Crystal & System & Theory & Remark & Result \\
\hline
(101)-oriented alpha-cristobalite SiO$_{2}$ with 4.9 Q3 Si-OH surface sites per nm² & band of the O-H stretch of OH bonded to B (one mode per cell) at the reacting site before the step B-O-H* + HfCl4 → B-O-HfCl3* + HCl (earlier: BCl3 binds at O-H and loses Cl as HCl, then H2O replaces the grafted group's Cl with OH, releasing HCl (twice)), cell covering 1.6 square nanometres & PBEsol & not checked against measurements & infrared intensity (per cell, field normal to the surface) 40 km/mol \\
a-InGaZnO$_{4}$ with 6.9 surface OH sites per nm² & band of the Ga-O stretch of OH bonded to Ga (one mode per cell) at the reacting site before the step O-SiH2(NHtBu)* + H2O → O-SiH2(OH)* + tBuNH2 (earlier: SiH2(NHtBu)2 binds at O-H and loses NHtBu as tBuNH2), cell covering 1.2 square nanometres & PBEsol & not checked against measurements; one small patch, and a learned potential made the glass & infrared intensity (per cell, field normal to the surface) 8.3 km/mol \\
β-Si$_{3}$N$_{4}$(0001) with 6.0 NH$_{2}$/nm² and 6.0 NH/nm² & band of the antisymmetric Si-N stretch of NH bonded to two Si (one mode per cell) at the reacting site before the step N-H* + Si(nPr)Cl3 → N-Si(nPr)Cl2* + HCl, cell covering 1.5 square nanometres & PBEsol & not checked against measurements; less sure, as it couples to atoms that were held & infrared intensity (per cell, field normal to the surface) 2.6 km/mol \\
hydroxylated α-Al$_{2}$O$_{3}$(0001) with a bridging OH density of 15.3 nm⁻² & band of the rock of CH3 bonded to C (mixed with the twist of CH2 bonded to C and Zn; wag of CH2 bonded to C and Zn; the lower in wavenumber of 2 such; 2 modes per cell) at the reacting site after the step O-SiMe3* + ZnEt2 → O-ZnEt* + SiMe3Et (earlier: SiMe3(NMe2) binds at O-H and loses NMe2 as HNMe2), cell covering 1.4 square nanometres & PBEsol & not checked against measurements; another conformer than in r2SCAN+rVV10; the product may have lower forms; rough, from few k-points & infrared intensity (per cell, summed over both in-plane directions) 21 km/mol \\
Mo(110) with no preadsorbed species & band of the antisymmetric C-H stretch of CH3 bonded to three Mo (one mode per cell) at the reacting site after the step Pt(MeCp)Me3 → Pt(MeCp)Me2* + Me*, cell covering 1.1 square nanometres & rev-vdW-DF2 & not checked against measurements; other bonds also changed, which the equation doesn't show; the product may have lower forms & infrared intensity (per cell, field normal to the surface) 0.0 km/mol \\
saturated AlN(10-10) with one Al–OH bond per topmost Al and one N–H bond per topmost N & band of the antisymmetric deformation of CH3 bonded to Si (6 modes per cell) at the reacting site after the step O-H* + SiMe3(NMe2) → O-SiMe3* + HNMe2, cell covering 0.9 square nanometres & rev-vdW-DF2 & not checked against measurements; the product may have lower forms & infrared intensity (per cell, field normal to the surface) 5.2 km/mol \\
clean Si(111) 2×2 adatom reconstruction & band of the wag of BH2 bonded to Si (one mode per cell) at the reacting site after the step BH3(g) → BH2* + H* (at an adatom and the nearest rest atom (bare Si and bare Si)), cell covering 1.5 square nanometres & r2SCAN+rVV10 & not checked against measurements; the product may have lower forms & infrared intensity (per cell, field normal to the surface) 3.0 km/mol \\
bare Ta(110) & band of the C-H stretch of CH bonded to two C and Ta (one mode per cell) at the reacting site after the step RuCp2 → Ru(C5H5)* + C5H5*, 1.2 nm² cell & rev-vdW-DF2 & not checked against measurements; the product may have lower forms & infrared intensity (per cell, field normal to the surface) 0.0 km/mol \\